DFT results

Formula, Case, Method, Remark, Result
the reaction CH3NCCH2* → CH3NCCH* + H* on Ru(10-11), -, harmonic transition-state theory on rev-vdW-DF2, this method missed its lab check on barriers, "log10 of the forward rate constant in s⁻¹ (200 °C) 9.8; log10 of the forward rate constant in s⁻¹ (300 °C) 10.4; log10 of the forward rate constant in s⁻¹ (400 °C) 10.8; log10 of the backward rate constant in s⁻¹ (300 °C, per site at unit coverages) 6.1; log10 of the reaction probability per collision from the gas (300 °C) 0.0"
gaseous MoMeF⁻, anion of: fluoro(methyl)molybdenum, ωB97M-V//ωB97X-D3(BJ), a ground state's spin is unsure, ground-state spin multiplicity 6